First-principles data

At the r²SCAN + transition-state theory level, interstitial H in amorphous In-Ga-Zn-O with an In:Ga:Zn atomic ratio of 1:2:1 (model 8 (171 atoms/cell)) (remark: a learned potential made the glass; not checked against measurements) shows a D(H⁺)/D(D⁺) at 100 °C of 1.2, a D(H⁺)/D(D⁺) at 200 °C of 1.2, a D(H⁺)/D(D⁺) at 300 °C of 1.3 and a D(H⁺)/D(D⁺) at 400 °C of 1.3. At the r²SCAN + transition-state theory level, hydrogen interstitial in low-density a-InGaZnO4 with a density of 5.53 g cm⁻³ (model 6 (168 atoms/cell)) (remark: a learned potential made the glass; not checked against measurements) shows a D(H⁺)/D(D⁺) at 100 °C of 5.0.